* RuCp2 adsorbed on hydroxylated wurtzite ZnO(0001), with 5.6 bridging OH per nm², non-dissociative adsorption, θ = 0.92 nm⁻²: HSE06-D3//r2SCAN+rVV10 (remark: not checked against measurements; the slab has an unscreened polarization field) adsorption energy (negative if bound) -0.81 eV
* AlMe3 adsorbed on 4H-SiC(0001), with one H on each top Si atom, non-dissociative adsorption, θ = 1.02 nm⁻²: RPA+rSE@PBEsol//r2SCAN+rVV10 (remark: not checked against measurements; counts from the monomer, though the vapour can be largely dimers) adsorption energy (negative if bound) -0.34 eV
* CF on the bare tungsten (110) surface, non-dissociative adsorption, θ = 0.88 nm⁻²: r2SCAN+rVV10 (remark: this method missed its lab check) adsorption energy (negative if bound) -5.80 eV
* CH3CH(CH3)NCHCH3 adsorbed on Al-terminated θ-CuAl2(001): rev-vdW-DF2 (remark: this method missed its lab check) adsorption energy E_ads (negative = bound) -2.15 eV, energy of formation from CH4(g), NH3(g) and H2(g) 2.37 eV
* NF3 adsorbate on a clean NiSi(010) substrate, space group Pnma (No. 62, standard setting), b shortest, non-dissociative adsorption, θ = 0.89 nm⁻²: r2SCAN+rVV10 (remark: not checked against measurements; the thin slab distorts; the surface is metastable, as it has a lower form; at best metastable, as a reacted form is lower in r2SCAN+rVV10) adsorption energy (negative if bound) -0.45 eV
* SiF4/a-InGaZnO4 with 6.9 surface OH groups per nm², non-dissociative adsorption, θ = 0.86 nm⁻²: r2SCAN+rVV10 (remark: not checked against measurements; one small patch, and a learned potential made the glass; the surface is metastable, as it has a lower form; a bond of the surface opens) adsorption energy (negative if bound) -1.44 eV
* MoOCl3 on Si-terminated tetragonal MoSi2(112) in the presence of preadsorbed oxygen (12.1 × 10¹⁴ atoms/cm²), in-plane cell area 1.24 nm²: rev-vdW-DF2 (remark: this method missed its lab check on clean surfaces; the surface itself rearranges; it may split as it lands; the layer has a lower arrangement that the search missed; may include a further rebuilding of the surface) adsorption energy E_ads (negative = bound) -0.61 eV
* Al(CH3)3 on H-capped Ge(110) (one H per top Ge), non-dissociative adsorption, θ = 0.74 nm⁻²: HSE06-D3//r2SCAN+rVV10 (remark: not checked against measurements; counts from the monomer, though the vapour can be largely dimers) adsorption energy (negative if bound) -0.59 eV
* AlMeCl2 adsorbed on Ru(0001), with a full layer of H in fcc hollows, non-dissociative adsorption, θ = 0.99 nm⁻²: vdW-DF2 (remark: not checked against measurements; counts from the monomer, though the vapour can be largely dimers) adsorption energy (negative if bound) -0.45 eV
* WF4 on Si-terminated tetragonal WSi2(112): rev-vdW-DF2 (remark: this method missed its lab check; some starts fell apart, so it may be short-lived) adsorption energy E_ads (negative = bound) -2.55 eV, ΔE_f (vs. W(s), HF(g), H2(g)) -2.25 eV
* Si0.5Ge0.5(100) with OH on each dimer's Si and H on its Ge, on alternate sides of the row, with adsorbed BCl3, non-dissociative adsorption, θ = 0.82 nm⁻²: HSE06-D3//r2SCAN+rVV10 (remark: not checked against measurements; one random arrangement of the alloy) adsorption energy (negative if bound) -1.01 eV
* CF2 adsorbed on amorphous Al2O3 with 7.2 F per nm², non-dissociative adsorption, θ = 0.90 nm⁻²: rev-vdW-DF2//r2SCAN+rVV10 (remark: not checked against measurements; one small patch, and a learned potential made the glass; the surface is metastable, as it has a lower form; at best metastable, as a reacted form is lower in r2SCAN+rVV10) adsorption energy (negative if bound) -1.01 eV
* BH3 adsorbed on the Rh (111) facet: rev-vdW-DF2 (remark: this method missed its lab check) adsorption energy E_ads (negative = bound) -2.69 eV
* Ir(acac)3/Ir(111), acac: acetylacetonate: r2SCAN+rVV10//rev-vdW-DF2 (remark: the same calculation in rev-vdW-DF2 missed its lab check) adsorption energy E_ads (negative = bound) -3.06 eV, energy of formation from Ir(s), CH4(g), H2O(g) and H2(g) 16.26 eV
* CO2 adsorbed on bare bixbyite-structured In2O3(111), non-dissociative adsorption, θ = 0.56 nm⁻²: rev-vdW-DF2//r2SCAN+rVV10 adsorption energy (negative if bound) -0.50 eV
* SiHCl3 adsorbed on bare α-quartz SiO2(0001) with siloxane-bridge termination, non-dissociative adsorption, θ = 0.70 nm⁻²: rev-vdW-DF2//r2SCAN+rVV10 (remark: not checked against measurements) adsorption energy (negative if bound) -0.30 eV
* Cl2/Si(100)-(2×1)-Cl (one Cl bonded to each dimer atom), non-dissociative adsorption, θ = 0.85 nm⁻²: ωB97M-V//r2SCAN+rVV10 (remark: not checked against measurements; at best metastable, as a reacted form is lower in r2SCAN+rVV10) adsorption energy (negative if bound) -0.19 eV
* atomic F adsorbed on amorphous HfO2 with 6.7 F per nm², coverage of 0.84 × 10¹⁴ cm⁻²: ωB97M-V//r2SCAN+rVV10 (remark: not checked against measurements; one small patch, and a learned potential made the glass; the surface is metastable, as it has a lower form) adsorption energy (negative if bound) -2.46 eV, adsorption energy with respect to 1/2 F2(g) -1.64 eV
* MoOCl3 on Si-terminated Mo5Si3(110): rev-vdW-DF2 (remark: this method missed its lab check; a bond is so stretched that an adsorbate may be little more than its pieces) adsorption energy E_ads (negative = bound) -3.43 eV, energy of formation from Mo(s), HCl(g), H2O(g) and H2(g) -3.85 eV
* HCl* on Co/Si-terminated CoSi(100): RPBE//rev-vdW-DF2 (remark: the same calculation in rev-vdW-DF2 missed its lab check) adsorption energy E_ads (negative = bound) -0.04 eV
* ScCp2Cl adsorbed on Al/Sc-terminated Al3Sc(111): optB88-vdW//rev-vdW-DF2 (remark: the same calculation in rev-vdW-DF2 missed its lab check) adsorption energy E_ads (negative = bound) -1.51 eV, energy of formation from Sc(s), CH4(g), HCl(g) and H2(g) 5.96 eV
* atomic Cl coadsorbed with 8.0 preadsorbed N atoms per nm² on Mo(110), in-plane cell area 1.12 nm²: RPBE//rev-vdW-DF2 (remark: the same calculation in rev-vdW-DF2 missed its lab check on clean surfaces) adsorption energy E_ads (negative = bound) -2.62 eV, shift in adsorption energy vs. the clean surface (positive if weaker) 1.22 eV
* Zr(NEtMe)4 adsorbed on bare MgO(100), coverage 0.71 per nm², intact: rev-vdW-DF2//r2SCAN+rVV10 (remark: not checked against measurements) adsorption energy (negative if bound) -1.34 eV
* TiCpCl3 adsorbed on Si-terminated C54-TiSi2(111): r2SCAN+rVV10//rev-vdW-DF2 (remark: the same calculation in rev-vdW-DF2 missed its lab check) adsorption energy E_ads (negative = bound) -0.59 eV, energy of formation from Ti(s), CH4(g), HCl(g) and H2(g) 0.97 eV
* butanal adsorbed on hydroxylated monoclinic ZrO2(-111), with 4.5 bridging OH per nm², non-dissociative adsorption, θ = 0.75 nm⁻²: HSE06-D3//r2SCAN+rVV10 (remark: not checked against measurements; a bond of the surface opens) adsorption energy (negative if bound) -1.50 eV
* SiCl2 adsorbed on Si-terminated ZrSi2(021) (axes c < a < b): optB88-vdW//rev-vdW-DF2 (remark: the same calculation in rev-vdW-DF2 missed its lab check) adsorption energy E_ads (negative = bound) -2.27 eV, energy of formation from HCl(g), SiH4(g) and H2(g) -2.53 eV
* CoI2 adsorbed on the Co (0001) facet: RPBE//rev-vdW-DF2 (remark: the same calculation in rev-vdW-DF2 missed its lab check) adsorption energy E_ads (negative = bound) -2.52 eV, ΔE_f (vs. Co(s), HI(g), H2(g)) -2.03 eV
* AlMe2(OiPr) adsorbed on β-Si3N4(0001) with 6.0 NH2 and 6.0 NH per nm², non-dissociative adsorption, θ = 0.67 nm⁻²: r2SCAN+rVV10 (remark: not checked against measurements; counts from the monomer, though the vapour can be largely dimers) adsorption energy (negative if bound) -1.84 eV
* cyclo[CH2CH2CH2CHCH] adsorbed on Si-terminated Mo3Si(110): RPBE//rev-vdW-DF2 (remark: the same calculation in rev-vdW-DF2 missed its lab check) adsorption energy E_ads (negative = bound) 0.22 eV, energy of formation from CH4(g) and H2(g) 5.59 eV
* SiCl4 adsorbed on bare α-MoO3(010), coverage 0.77 per nm², intact: r2SCAN+rVV10 (remark: not checked against measurements) adsorption energy (negative if bound) -0.34 eV
* WF6 adsorbed on TiN(111) whose next N layer is made up entirely of O, with one H per three O, attached to O, non-dissociative adsorption, θ = 1.08 nm⁻²: rev-vdW-DF2 (remark: not checked against measurements; an idealized termination) adsorption energy (negative if bound) -0.77 eV
* CH4 precursor or gas species adsorbed on hydroxylated anatase TiO2(001), terminal OH site density 4.7/nm², non-dissociative adsorption, θ = 0.78 nm⁻²: ωB97M-V//r2SCAN+rVV10 (remark: not checked against measurements; the real surface's reconstruction is left out) adsorption energy (negative if bound) -0.18 eV